Simulation summary

According to r²SCAN on r²SCAN+rVV10 geometries, the reaction Si-Si + HBr → Si-Br + H-Si of one molecule with one Si-Si bond in a-Si:H supercell of composition H12Si108 (hydrogen atomic fraction 10%) (for cleavage of one 2.43 Å bond selected for a low saddle-point energy, between the attacked Si (bonded to 4 Si) and the leaving Si (bonded to 4 Si, at 94°, 104° and 126° to the bond)) (remark: barely checked against measurements; a learned potential made the glass; some cells of the glass have a lower form; probably about 0.2 eV too low, to judge by coupled cluster on molecules) has an energy of the activated complex relative to the free gas and the bare glass of 0.30 eV.
According to PBE0-D3(BJ) on r²SCAN+rVV10 geometries, the reaction Ge-Se + CH3OH → Ge-OCH3 + H-Se of one molecule with one Ge-Se bond in GeSe (amorphous) (a 2.42 Å bond chosen as representative, in a 93° Ge–Se–Ge bridge, with 3 Se and 1 Ge on the attacked Ge and 2 Ge on the leaving Se) (remark: barely checked against measurements; a learned potential made the glass; probably about 0.2 eV too low, to judge by coupled cluster on molecules; leaves out any barrier to the bond's final parting; a higher saddle may lie on the way) has an energy of the activated complex relative to the free gas and the bare glass of 2.68 eV and an E_act with respect to the molecule's most favorable state next to the bond of 1.65 eV.
At the r²SCAN on r²SCAN+rVV10 geometries level, the reaction Si-O + H2 → Si-H + H-O of one molecule with one Si-O bond in x = 1.75 composition of a-SiOₓ modeled by Si40O70 (a 1.63 Å bond chosen as representative, in a 144° Si–O–Si bridge, with 3 O and 1 Si on the attacked Si and 2 Si on the leaving O) (remark: barely checked against measurements; the glass is a bond-switching model; probably about 0.2 eV too low, to judge by coupled cluster on molecules) shows an energy of the activated complex relative to the free gas and the bare glass of 2.99 eV and an E_act with respect to the molecule's most favorable state next to the bond of 3.05 eV.
According to rev-vdW-DF2//r²SCAN+rVV10, the etch step (*O)3SiF + HCl(g) + NH3(g) → (*O)2SiClF + *OH + NH3(g) (HCl breaking the Si-O back bond, with NH3 as the proton's relay) on low-cristobalite SiO2(101) carrying 4.9 single silanol (≡Si–OH) sites per nm² (simulation cell of 1.63 nm²) (remark: r2SCAN+rVV10 missed its lab check on barriers; a higher saddle may lie on the way; the saddle covers only a later part of the step) has an energy of the transition state with respect to the infinitely separated reactants of 0.17 eV.
According to rev-vdW-DF2 on r²SCAN+rVV10 geometries, the reaction Hf-O + CH3OH → Hf-OCH3 + H-O of one molecule with one Hf-O bond in HfSiO4 (amorphous) (single site chosen for low TS energy, bond length: 1.98 Å, attacked Hf coordination: 6 O, leaving O coordination: 1 Si + 1 Hf, bond angle at that O: 142°) (remark: barely checked against measurements; a learned potential made the glass; other bonds change too; probably about 0.2 eV too low, to judge by coupled cluster on molecules; the search is unsure in glasses with a metal; the attacked bond doesn't fully break; a higher saddle may lie on the way) has an energy of the activated complex relative to the free gas and the bare glass of -0.32 eV and an E_act with respect to the molecule's most favorable state next to the bond of 0.37 eV.
At the PBE0-D3(BJ) on r²SCAN+rVV10 geometries level, the reaction As-Se + HF → As-F + H-Se of one molecule with one As-Se bond in As2Se3 (amorphous) (one scissile bond of 2.41 Å selected for a low-lying transition state, with 3 Se around the target As and 2 As around the leaving Se, whose other bond is at 89° to it) (remark: barely checked against measurements; a learned potential made the glass; probably about 0.2 eV too low, to judge by coupled cluster on molecules) shows an energy of the activated complex relative to the free gas and the bare glass of 0.78 eV and an E_act with respect to the molecule's most favorable state next to the bond of 1.19 eV.
At the r²SCAN on r²SCAN+rVV10 geometries level, the reaction Si-CH3 + HBr → Si-Br + CH4 of one molecule with one Si-CH3 bond in methyl-terminated OSG (SiCOH) with Me/Si = 1.0 (Si22C22O33H66 cell) (single typical bond, r = 1.84 Å, target Si (O 1.62, O 1.63, O 1.63, C 1.84 Å), departing C (3 H, 1 Si, at 111°, 111°, 111° to the bond)) (remark: barely checked against measurements; the glass is a bond-switching model; probably about 0.2 eV too low, to judge by coupled cluster on molecules) shows an energy of the activated complex relative to the free gas and the bare glass of 1.80 eV and an E_act with respect to the molecule's most favorable state next to the bond of 1.62 eV.
At the r²SCAN+rVV10 level, the reaction Al-O + NH3 → Al-NH2 + H-O of one molecule with one Al-O bond in LaAlO3 (amorphous) (for cleavage of one typical Al–O bond of length 1.76 Å, Al center bound to 4 O, departing O bound to 2 Al and 1 La, angles at O of 120° and 134° to the bond) (remark: barely checked against measurements; a learned potential made the glass; other bonds change too; probably about 0.2 eV too low, to judge by coupled cluster on molecules; the search is unsure in glasses with a metal; the attacked bond doesn't fully break) shows an energy of the activated complex relative to the free gas and the bare glass of 1.91 eV and an E_act with respect to the molecule's most favorable state next to the bond of 0.19 eV.
At the HSE06-D3(BJ)//r²SCAN+rVV10 with a ωB97M-V cluster correction level, the etch step (*Si)SiF3 + Br(g) → *Si• + SiBrF3(g) (Br• breaking the last Si-Si back bond; once the site has reacted with 2 F2) on Si(110) terminated with one F per outermost Si atom (surface area of 1.25 nm² per cell) (remark: r2SCAN+rVV10 missed its lab check on barriers; a lower path may exist; semilocal DFT tends to lower or remove radicals' barriers; without the halogen atom's spin-orbit coupling) shows an ETS − E_separated reactants of 0.58 eV.
At the PBE0-D3(BJ) on r²SCAN+rVV10 geometries level, the reaction Al-O + HBr → Al-Br + H-O of one molecule with one Al-O bond in Al3O3N (amorphous) (one representative 1.76 Å bond, attacked Al coordinated by 2 O and 2 N, leaving O by 3 Al at 93° and 137° to that bond) (remark: barely checked against measurements; a learned potential made the glass; other bonds change too; probably about 0.2 eV too low, to judge by coupled cluster on molecules; the search is unsure in glasses with a metal; the attacked bond doesn't fully break) shows an energy of the activated complex relative to the free gas and the bare glass of 4.29 eV and an E_act with respect to the molecule's most favorable state next to the bond of 0.20 eV.
According to rev-vdW-DF2//r²SCAN+rVV10, the etch step (*Ge)2(*GeH)Ge(OCH3) + HCl(g) → (*Ge)2GeCl(OCH3) + *GeH2 (HCl breaking the Ge-Ge dimer bond) on (2×1) Ge(100) with one hydrogen atom chemisorbed on each atom of the surface dimers (simulation cell of 1.28 nm²) (remark: r2SCAN+rVV10 missed its lab check on barriers) has an energy of the transition state with respect to the infinitely separated reactants of 0.89 eV and an activation energy of the reverse reaction of 1.50 eV.
At the r²SCAN on r²SCAN+rVV10 geometries level, the reaction Ge-Se + NH3 → Ge-NH2 + H-Se of one molecule with one Ge-Se bond in amorphous GeSe2 (at one 2.35 Å bond picked as typical, with the attacked Ge bonded to 4 Se, and the leaving Se to 2 Ge at an angle of 107° to the bond) (remark: barely checked against measurements; a learned potential made the glass; probably about 0.2 eV too low, to judge by coupled cluster on molecules; the highest of 2 saddles) shows an energy of the activated complex relative to the free gas and the bare glass of 1.42 eV and an E_act with respect to the molecule's most favorable state next to the bond of 1.33 eV.
According to rev-vdW-DF2 on r²SCAN+rVV10 geometries, the reaction Si-CH3 + CH3OH → Si-OCH3 + CH4 of one molecule with one Si-CH3 bond in hydrogenated amorphous silicon carbide (SiC:H) with 42% H (modelled as Si40C44H60) (at one 1.86 Å bond picked as typical, with the attacked Si bonded to 4 C, and the leaving C to 3 H and 1 Si at angles of 107°, 113° and 114° to the bond) (remark: barely checked against measurements; the glass is a bond-switching model; probably about 0.2 eV too low, to judge by coupled cluster on molecules) has an energy of the activated complex relative to the free gas and the bare glass of 2.78 eV and an E_act with respect to the molecule's most favorable state next to the bond of 2.42 eV.
At the r²SCAN on r²SCAN+rVV10 geometries level, the reaction Zn-O + H2S → Zn-SH + H-O of one molecule with one Zn-O bond in amorphous InGaZnO4 (at one 1.97 Å bond picked for a low transition state and for a low product, with the attacked Zn bonded to 4 O, and the leaving O to 2 Zn and 2 In at angles of 84°, 113° and 166° to the bond) (remark: barely checked against measurements; a learned potential made the glass; other bonds change too; probably about 0.2 eV too low, to judge by coupled cluster on molecules; the search is unsure in glasses with a metal; the attacked bond doesn't fully break) shows an energy of the activated complex relative to the free gas and the bare glass of 1.64 eV.
At the PBE0-D3(BJ) on r²SCAN+rVV10 geometries level, the reaction Sn-O + CH3OH → Sn-OCH3 + H-O of one molecule with one Sn-O bond in SnO2 (amorphous) (one scissile bond of 1.93 Å selected for a low-lying transition state, with 5 O around the target Sn and 2 Sn around the leaving O, whose other bond is at 141° to it) (remark: barely checked against measurements; a learned potential made the glass; other bonds change too; probably about 0.2 eV too low, to judge by coupled cluster on molecules; the search is unsure in glasses with a metal; the attacked bond doesn't fully break) shows an energy of the activated complex relative to the free gas and the bare glass of 1.18 eV and an E_act with respect to the molecule's most favorable state next to the bond of 0.62 eV.
According to r²SCAN on r²SCAN+rVV10 geometries, the reaction B-N + HBr → B-Br + H-N of one molecule with one B-N bond in amorphous SiBCN with 8% H (modelled as Si28B24N54C8H10) (at one 1.43 Å bond picked as typical, with the attacked B bonded to 2 N and 1 C, and the leaving N to 2 B and 1 Si at angles of 107° and 120° to the bond) (remark: barely checked against measurements; the glass is a bond-switching model; this glass's gap and easiest reactions may be those of defects; probably about 0.2 eV too low, to judge by coupled cluster on molecules; the highest of 2 saddles; the attacked bond doesn't fully break) has an energy of the activated complex relative to the free gas and the bare glass of 2.63 eV and an E_act with respect to the molecule's most favorable state next to the bond of 3.03 eV.
According to r²SCAN+rVV10, the reaction Al-N + H2S → Al-SH + H-N of one molecule with one Al-N bond in AlN (amorphous) (at one 1.81 Å bond picked for a low transition state and for a low product, with the attacked Al bonded to 4 N, and the leaving N to 4 Al at angles of 86°, 109° and 126° to the bond) (remark: barely checked against measurements; a learned potential made the glass; other bonds change too; probably about 0.2 eV too low, to judge by coupled cluster on molecules; the search is unsure in glasses with a metal; the attacked bond doesn't fully break) has an energy of the activated complex relative to the free gas and the bare glass of 1.87 eV and an E_act with respect to the molecule's most favorable state next to the bond of 0.59 eV.
According to r²SCAN+rVV10, the reaction Si-N + HBr → Si-Br + H-N of one molecule with one Si-N bond in amorphous SiOCN with 11 at.% H (Si40O40N18C10H14 model) (one reaction site chosen for its low-lying saddle point, scissile bond 1.69 Å, target Si with a first shell of 2 O and 2 N, leaving N with 1 H and 2 Si at 117° and 135° to the scissile bond) (remark: barely checked against measurements; the glass is a bond-switching model; probably about 0.2 eV too low, to judge by coupled cluster on molecules; the highest of 2 saddles; the attacked bond doesn't fully break) has an energy of the activated complex relative to the free gas and the bare glass of 0.05 eV and an E_act with respect to the molecule's most favorable state next to the bond of 0.52 eV.
According to rev-vdW-DF2 on r²SCAN+rVV10 geometries, the reaction B-N + HBr → B-Br + H-N of one molecule with one B-N bond in sp²-bonded amorphous phase of BN (for one representative 1.44 Å B–N bond, attacked B coordinated by 3 N, leaving N by 3 B, at 110° and 119° to the breaking bond) (remark: barely checked against measurements; the glass is a bond-switching model; probably about 0.2 eV too low, to judge by coupled cluster on molecules; the highest of 3 saddles) has an energy of the activated complex relative to the free gas and the bare glass of 2.63 eV and an E_act with respect to the molecule's most favorable state next to the bond of 2.13 eV.
At the PBE0-D3(BJ) on r²SCAN+rVV10 geometries level, the reaction Ga-O + NH3 → Ga-NH2 + H-O of one molecule with one Ga-O bond in Ga2O3 (amorphous) (lowest-lying among such bonds considered) (remark: barely checked against measurements; a learned potential made the glass; probably about 0.2 eV too low, to judge by coupled cluster on molecules; the search is unsure in glasses with a metal; the attacked bond doesn't fully break; includes a lasting rearrangement of the glass) shows an energy of the activated complex relative to the free gas and the bare glass of -0.21 eV.
At the r²SCAN on r²SCAN+rVV10 geometries level, the reaction Zn-O + H2O → Zn-OH + H-O of one molecule with one Zn-O bond in amorphous ZnSnO3 (lowest found in a search over such bonds) (remark: barely checked against measurements; a learned potential made the glass; probably about 0.2 eV too low, to judge by coupled cluster on molecules; the search is unsure in glasses with a metal; includes a lasting rearrangement of the glass) shows an energy of the activated complex relative to the free gas and the bare glass of 0.20 eV.
According to r²SCAN+rVV10, the reaction P=O + HCl → P(Cl)-OH of one molecule with one P=O bond in Si32P4O74 supercell representing PSG with Si/P = 8 (for a typical P=O bond of 1.45 Å, d(P–O) = 1.45, 1.57, 1.57, 1.58 Å at the attacked P, doubly bonded O coordinated to 1 P) (remark: barely checked against measurements; the glass is a bond-switching model; probably about 0.2 eV too low, to judge by coupled cluster on molecules) has an energy of the activated complex relative to the free gas and the bare glass of 1.05 eV and an E_act with respect to the molecule's most favorable state next to the bond of 1.30 eV.
At the rev-vdW-DF2//r²SCAN+rVV10 level, the etch step (*N)3Si(NH2) + HF(g) + NH3(g) → (*N)3SiF + NH3(g) + NH3(g) (HF replacing NH2, with NH3 as the proton's relay) on amorphous Si3N4 with 4.3 NH2 and 4.3 NH per nm² (at the Si that starts bonded to N at 1.73, N at 1.73, N at 1.79 and N at 1.79 Å, whose 1.73 Å bond breaks, 1.16 nm² cell) (remark: r2SCAN+rVV10 missed its lab check on barriers; its edge-sharing tetrahedra may be unusually reactive; one patch of a glass that a learned potential made; one site of one small amorphous model; the surface is metastable, as it has a lower form) shows an energy of the transition state with respect to the infinitely separated reactants of -0.40 eV and a reverse barrier height measured from the adsorbed product state of 1.21 eV.
According to rev-vdW-DF2 on r²SCAN+rVV10 geometries, the reaction Si-O + NH3 → Si-NH2 + H-O of one molecule with one Si-O bond in amorphous Y2Si2O7 (at one 1.64 Å bond picked as typical, with the attacked Si bonded to 4 O, and the leaving O to 1 Si and 2 Y at angles of 121° and 128° to the bond) (remark: barely checked against measurements; a learned potential made the glass; other bonds change too; probably about 0.2 eV too low, to judge by coupled cluster on molecules; the search is unsure in glasses with a metal; the highest of 4 saddles; the H passes by way of another atom; a higher saddle may lie on the way) has an energy of the activated complex relative to the free gas and the bare glass of 2.42 eV.
At the rev-vdW-DF2 on r²SCAN+rVV10 geometries level, the reaction Si-O + H2S → Si-SH + H-O of one molecule with one Si-O bond in amorphous SiO2 with one OH group to six Si (modelled as Si36O75H6) (at one 1.59 Å bond picked as typical, with the attacked Si bonded to 4 O, and the leaving O to 2 Si at an angle of 172° to the bond) (remark: barely checked against measurements; the glass is a bond-switching model; probably about 0.2 eV too low, to judge by coupled cluster on molecules; the attacked bond doesn't fully break) shows an energy of the activated complex relative to the free gas and the bare glass of 2.13 eV and an E_act with respect to the molecule's most favorable state next to the bond of 1.80 eV.
At the r²SCAN on r²SCAN+rVV10 geometries level, the reaction Si-O + H2 → Si-H + H-O of one molecule with one Si-O bond in MgSiO3 (amorphous) (one reaction site chosen for a low transition state: 1.65 Å bond, attacked Si 4-fold coordinated by O, leaving O linked to 1 Si and 2 Mg, making angles of 93° and 113° with the bond) (remark: barely checked against measurements; a learned potential made the glass; other bonds change too; probably about 0.2 eV too low, to judge by coupled cluster on molecules; the search is unsure in glasses with a metal; the highest of 2 saddles) shows an energy of the activated complex relative to the free gas and the bare glass of 1.72 eV and an E_act with respect to the molecule's most favorable state next to the bond of 1.51 eV.
At the PBE0-D3(BJ) on r²SCAN+rVV10 geometries level, the reaction Si-CH3 + HBr → Si-Br + CH4 of one molecule with one Si-CH3 bond in organosilicate glass (SiCOH) with one methyl group to three Si (modelled as Si30C10O55H30) (at one 1.84 Å bond picked for a low product, with the attacked Si bonded to 3 O and 1 C, and the leaving C to 3 H and 1 Si at angles of 111°, 111° and 111° to the bond) (remark: barely checked against measurements; the glass is a bond-switching model; probably about 0.2 eV too low, to judge by coupled cluster on molecules) shows an energy of the activated complex relative to the free gas and the bare glass of 1.70 eV and an E_act with respect to the molecule's most favorable state next to the bond of 2.18 eV.
At the r²SCAN on r²SCAN+rVV10 geometries level, the reaction Y-O + NH3 → Y-NH2 + H-O of one molecule with one Y-O bond in Y2O3 (amorphous) (site: one bond selected for low TS energy, length: 2.12 Å, attacked Y neighbours: 5 O, leaving O neighbours: 4 Y, angles to the bond at O: 96°, 98°, 160°) (remark: barely checked against measurements; a learned potential made the glass; other bonds change too; probably about 0.2 eV too low, to judge by coupled cluster on molecules; the search is unsure in glasses with a metal; the attacked bond doesn't fully break) shows an energy of the activated complex relative to the free gas and the bare glass of 0.14 eV.
At the rev-vdW-DF2 on r²SCAN+rVV10 geometries level, the reaction Si-O + H2 → Si-H + H-O of one molecule with one Si-O bond in x = 1.5 composition of a-SiOₓ modeled by Si44O66 (averaged over 3 representative bonds) (remark: barely checked against measurements; the glass is a bond-switching model; probably about 0.2 eV too low, to judge by coupled cluster on molecules; at some sites the attacked bond doesn't fully break; at some sites a higher saddle may lie on the way) shows an energy of the activated complex relative to the free gas and the bare glass of 2.59 eV and an E_act with respect to the molecule's most favorable state next to the bond of 2.53 eV.
At the rev-vdW-DF2 on r²SCAN+rVV10 geometries level, the reaction Si-O + CH3OH → Si-OCH3 + H-O of one molecule with one Si-O bond in BPSG oxide with atomic ratios B/Si = 3/14 and P/Si = 2/14 (simulation cell Si28B6P4O75) (at a typical Si–O–Si linkage of 138°, breaking bond 1.6 Å, target Si bonded to 4 O, leaving O to 2 Si) (remark: barely checked against measurements; the glass is a bond-switching model; probably about 0.2 eV too low, to judge by coupled cluster on molecules; a higher saddle may lie on the way) shows an energy of the activated complex relative to the free gas and the bare glass of 1.76 eV and an E_act with respect to the molecule's most favorable state next to the bond of 1.45 eV.
At the r²SCAN+rVV10 level, the reaction Nb-O + NH3 → Nb-NH2 + H-O of one molecule with one Nb-O bond in Nb2O5 (amorphous) (local geometry of one bond selected for a low transition state: length 3.39 Å, Nb–O–Nb angles involving it 113° and 134°, 5 O nearest neighbours at the attacked Nb, 2 Nb at the leaving O) (remark: barely checked against measurements; a learned potential made the glass; other bonds change too; probably about 0.2 eV too low, to judge by coupled cluster on molecules; the search is unsure in glasses with a metal; the attacked bond doesn't fully break; counted from a lower form of the glass) shows an energy of the activated complex relative to the free gas and the bare glass of -0.13 eV.
At the rev-vdW-DF2 on r²SCAN+rVV10 geometries level, the reaction In-O + NH3 → In-NH2 + H-O of one molecule with one In-O bond in In2O3 (amorphous) (lowest-lying among such bonds considered) (remark: barely checked against measurements; a learned potential made the glass; probably about 0.2 eV too low, to judge by coupled cluster on molecules; the search is unsure in glasses with a metal) shows an energy of the activated complex relative to the free gas and the bare glass of 1.11 eV.